Simulation summary

Nb on Zr's site next to Y on Zr's site in monoclinic ZrO2 in P21/c (charge -1, spin 1/2, about C1 symmetry) was studied in r2SCAN on HSE06 geometries, where its net unpaired spin on all niobium atoms combined equals 0.72 electrons, its net unpaired spin on all oxygen atoms combined equals 0.20 electrons, its net unpaired spin on all yttrium atoms combined equals 0.00 electrons and its net unpaired spin on all zirconium atoms combined equals 0.08 electrons.